Si substituting for Al (site 5 of 7) in Al7As6Sb (Cm) (1 in 21) was studied in hybrid DFT (HSE06), where its computed max. energy gap near E_F equals 1.525 eV and its computed highest occupied to lowest unoccupied eigenvalue gap equals 0.000 eV.

Li substituting for In in CdIn2O4 (I41/amd) (1 in 8) was studied in hybrid DFT (HSE06) (remark: doubtful: the cell isn't fully relaxed), where its computed max. energy gap near E_F equals 1.375 eV, its computed highest occupied to lowest unoccupied eigenvalue gap equals 0.360 eV, its net μ_spin per cell equals 2 μ_B and its maximum local spin moment equals 0.790 μ_B.

Cs2Li2TiO4 (#2) was studied in r2SCAN+D3(BJ)-ATM, where its computed max. energy gap near E_F equals 4.709 eV and its computed highest occupied to lowest unoccupied eigenvalue gap equals 4.709 eV.

Within DSH, Ba6PtS5 (#12) is found to have a computed max. energy gap near E_F of 3.918 eV and a computed highest occupied to lowest unoccupied eigenvalue gap of 3.918 eV.

Experiment gives undoped SiO2 (amorphous) a band gap of 8.9 eV (approximate). Within r2SCAN+D3(BJ)-ATM, Pt substituting for Si in SiO2 (P6322) (1 in 12) is found to have a computed max. energy gap near E_F of 3.475 eV and a computed highest occupied to lowest unoccupied eigenvalue gap of 1.259 eV.

P substituting for S (next to 3 Hf) in HfPt2S2Se4 (P3m1) (1 in 8) was studied in rev-vdW-DF2, where its computed max. energy gap near E_F equals 0.283 eV and its computed highest occupied to lowest unoccupied eigenvalue gap equals 0.000 eV.

Within r2SCAN+D3(BJ), ordered In0.625Ga0.375P0.5As0.5 (#160) is found to have a computed max. energy gap near E_F of 0.401 eV and a computed highest occupied to lowest unoccupied eigenvalue gap of 0.401 eV.

Hf2Pt2AlSb (#43) was studied in DFT (r2SCAN), where its computed max. energy gap near E_F equals 1.145 eV and its computed highest occupied to lowest unoccupied eigenvalue gap equals 1.145 eV.